Task: estimate the r2SCAN+rVV10 result for the ligand transfer F* + SiCl4 → Cl* + SiFCl3, which hands Cl to the added Zr atom (originally bonded to 6 F) on β-ZrF₄(100) bearing one additional ZrF₄ unit (cell area 1.54 nm²).
Answer: new chlorine–zirconium bond length in the product 2.35 Å

Q: What does r2SCAN+rVV10 give for the ligand transfer F* + SiCl2(CH3)2 → Cl* + SiFCl(CH3)2, which hands Cl to a top Zr atom (originally bonded to 5 F and 3 O) on F-terminated m-ZrO₂(1̄11) (18.0 F nm⁻²) (cell area 1.33 nm²) (remark: the product has a lower form; the starting site has a lower form; the surface is metastable, as it has a lower form)?
A: The new chlorine–zirconium bond length in the product is 2.60 Å.